Simulation summary

Q: What does a mean-field microkinetic model on r2SCAN+rVV10//rev-vdW-DF2 (worse than guessing on published processes) give for thermal ALD of HfSi on Si-terminated HfSi(210) (axes b < c < a) from Hf(N(CH3)2)4, then SiH2Cl2 (doses: 10 Pa for 2 s then 100 Pa for 10 s, with 5 s purges) (remark: this model missed its lab check; growth from the precursor alone may be false; the model has no sink for the precursor's carbon, so any that stays limits growth; saturation is unsure, as dense layers rebuild the surface; no growth of HfSi, with solid C favoured; that may be false, as this functional puts deposition too far uphill; not yet steady)?
A: The net growth per cycle (GPC) of Hf at 400 °C is 0.00 atoms/nm² and the net growth per cycle (GPC) of Si at 400 °C is 0.0092 atoms/nm².